Calculated properties

Ga3LuO6 (R3, #146) by SevenNet-l3i5 (machine-learned potential) => enthalpy of formation -2.25 eV atom⁻¹
ordered Ge0.5Si0.5C (P3m1, #156), +3.6% biaxial strain in the (11-20) plane, other dimensions held by PBEsol => lowest Γ-point phonon frequency excluding acoustic modes (imaginary reported as negative) 201.0 cm^-1
Cu3In2AlO6 (P-3m1, #164), +1% biaxial strain in the (10-10) plane by PBE (remark: doubtful: the gap is so narrow that the bands may be inverted) => electron band mass 0.55 m₀
fcc In by PBEsol+D3(BJ) => calculated energy band gap 0.00 eV [expt.: In (I4/mmm): band gap 0 eV (a metal, no gap)]